Task: estimate the r2SCAN+rVV10 result for the reaction [C2F3O2]* + MoO2Cl2 → Cl* + [C2F3O2]MoO2Cl at a full inhibitor layer of CF3COOH (bound by CF3COOH + NH2* → C2O2F3* + NH3; 3.4 per nm²), less one molecule per cell, on amorphous Si3N4 with 4.3×10¹⁴ cm⁻² NH2 and 4.3×10¹⁴ cm⁻² NH (1.16 nm² periodic slab model) (remark: one patch of a glass that a learned potential made; the slab has a lower form).
Answer: transition-state Mo–O distance (reacting atoms) 2.38 Å, transition-state Cl–Si distance (reacting atoms) 2.43 Å, transition-state Mo–Cl distance (reacting atoms) 2.57 Å and transition-state O–Si distance (reacting atoms) 1.97 Å

Q: What does r2SCAN+rVV10 give for the reaction MoOF4 → MoOF3* + F* at a full inhibitor layer of acetic acid (bound by AcOH + OH* → C2H3O2* + H2O; 3.4 per nm²) on amorphous SiO2 with 4.1 OH per nm² (1.45 nm² cell) (remark: one patch of a glass that a learned potential made; the slab has a lower form)?
A: The transition-state Mo–O distance (reacting atoms) is 1.96 Å, the transition-state F–Si distance (reacting atoms) is 1.66 Å, the transition-state Mo–F distance (reacting atoms) is 2.32 Å and the transition-state O–Si distance (reacting atoms) is 2.17 Å.